First-principles data

## Ti4CN3 in No. 12
GFN1-xTB (tight binding) results
isotropic shear modulus μ (Hill approximation): 111.5 GPa
Hill-averaged Young's modulus: 289.8 GPa

## ordered TiS1.75Se0.25 in No. 160, keeping the Ge4S7Se lattice
PET-OMAD-S (machine-learned potential) results
isotropic shear modulus μ (Hill approximation): 26.86 GPa
Hill-averaged Young's modulus: 67.21 GPa
c11: 80.91 GPa
c12: 26.70 GPa
c13: 24.12 GPa
c33: 93.61 GPa

## niobium diarsenide in No. 205
PET-MAD-S 1.6 (machine-learned potential) results
remark: doubtful: the cell is unstable against strain in DFT
isotropic shear modulus μ (Hill approximation): 6.16 GPa
Hill-averaged Young's modulus: 18.15 GPa

## B20 cobalt monogermanide
PBE results
isotropic shear modulus μ (Hill approximation): 69.42 GPa
Hill-averaged Young's modulus: 178.8 GPa
c11: 212.6 GPa
c12: 104.3 GPa
c44: 82.00 GPa